DFT results

| Formula | Space group | Case | experiment | Functional | Remark | Result |
|---|---|---|---|---|---|---|
| NaLiTaNbO6 | #146 | - | - | PBEsol | - | density 5.869 g/cm3; ⟨d_NN⟩ 1.975 Å; unit-cell edge length a 5.336 Å; c-axis lattice parameter 13.76 Å; mean distance between the sodium site and the 12 closest atoms 2.762 Å |
| Hf2ZrC3 | #63 | - | - | PBE | - | volume per atom 13 A^3/atom |
| RbKHgO2 | #107 | - | - | PBE | doubtful | shortest O–neighbor distance in the first coordination shell 2.002 Å; maximum first-shell bond length around oxygen 2.003 Å |
| Rb2TiF6 | P-3m1 | - | density 3.6 g/cm³ | PBE | - | density 3.558 g/cm3; ⟨d_NN⟩ 2.153 Å; unit-cell edge length a 6.033 Å; c-axis lattice parameter 4.928 Å; mean distance between the titanium site and the 6 closest atoms 1.897 Å |
| Ag2In | #194 | - | - | PW91 | - | electronic density of states near the Fermi level (within about 0.2 eV) 0.229 states/eV per atom |
| TaMoN | #156 | using the HfMoN cell parameters | - | PBEsol | - | electronic density of states near the Fermi level (within about 0.2 eV) 0.661 states/eV per atom; average band velocity magnitude at E_F 5.123 10⁵ m/s; direction-averaged ω_p 6.143 eV; ω_p (basal plane) 5.948 eV; ρ × λ (directional average) 7.434 10⁻¹⁶ Ω m²; basal-plane ρλ 7.802 10⁻¹⁶ Ω m² |
| Sn2ZrS6 | #164 | using the Sn2PtS6 cell parameters | - | HSE06@PBE | - | computed E_gap 1.4 eV |
| PtNiAl3 | #156 | under an applied pressure of 12 GPa | - | LDA | - | electronic density of states near the Fermi level (within about 0.2 eV) 0.193 states/eV per atom |